## amorphous InGaZnO4 quenched at 3 K/ps, O atom (bonded to 1 In, 1 Ga and 1 Zn; 3.04 Å from the defect) at an O vacancy holding one H (charge +1; as H on metal; the missing O was bonded to 1 In, 1 Ga and 2 Zn; nearest metals Ga at 1.9 Å, Zn at 2.1 Å, Zn at 2.5 Å, In at 2.6 Å and Ga at 3.5 Å)
DFT-r2SCAN results
remark: not checked against measurements; a learned potential made the glass; without the cell's charged background, about 0.2 eV higher per unit of positive charge; with the core hole its sign may differ
initial-state O 1s core-level shift (CLS) from the mean O binding energy in the defect-free film: 0.47 eV
initial-state oxygen 1s core-electron binding energy minus that of the same atom without the defect: 0.16 eV